Calculated properties

| crystal | functional | interfacial energy [J m⁻²] |
|---|---|---|
| AlGaN₂ (0001)–NiB interface | DFT-r2SCAN | 1.27 |
| Pd2Si on BeTe(110) | DFT-r2SCAN | 1.21 |
| AlP (001)–Pt interface | DFT-r2SCAN | -1.91 |
| β-Ga₂O₃ (-201)–Ho interface | DFT-r2SCAN | -7.85 |
| BeTe (110)–K interface | DFT-r2SCAN | -1.78 |
| c-BN (110)–RuAl interface | DFT-r2SCAN | 3.67 |
| β-Ga₂O₃ (100)–LaCu₂ interface | DFT-r2SCAN | -2.86 |
| YGe on F-terminated diamond(111) | DFT-r2SCAN | -5.91 |
| GaP (001)–Rh₂Sn interface | DFT-r2SCAN | 0.54 |
| CdZnTe₂ (110)–Zr₆FeAl₂ interface | DFT-r2SCAN | 0.30 |
| AlGaN₂ (0001)–TaCo₂Ga interface | DFT-r2SCAN | 2.21 |
| Si (111)–V₄As₃ interface | DFT-r2SCAN | 0.95 |
| AuGa2 on Cd2SeTe(110) | DFT-r2SCAN | 0.55 |
| N-terminated diamond (001)–WNi₄ interface | DFT-r2SCAN | 2.46 |
| NbC on InGaAs2(001) | DFT-r2SCAN | 1.00 |
| Si (110)–Mo₃Ge interface | DFT-r2SCAN | 1.11 |